## orthorhombic Bi1 Sb2 Se4 (space group Cmcm), (001)-oriented surface
r2SCAN+rVV10 results
surface energy σ: 0.3 J m⁻²

## orthorhombic Se4 Sr1 Tb2 (space group Pnma), (101)-oriented surface
r²SCAN results
surface energy σ: 0.7 J m⁻²

## hexagonal Ga1 La1 Mg1 (space group P-62m), (11-20)-oriented surface
GGA-PBEsol results
surface energy σ: 1.1 J m⁻²

## tetragonal dizirconium silicide (Zr2Si) (space group I4/mcm), (103)-oriented surface
r²SCAN results
surface energy σ: 2.2 J m⁻²